Compound  Symmetry  Case  Theory  Result
(210) ullmannite-type BiIrSe surface  -  top layer a half-occupied layer of Ir, then Bi2Se2, from the bulk band edges  DFT-r2SCAN  electron affinity 4.03 eV
(001) K2SrIn7 surface  Cmcm  top layer K, then In  DFT-r2SCAN  work function 2.61 eV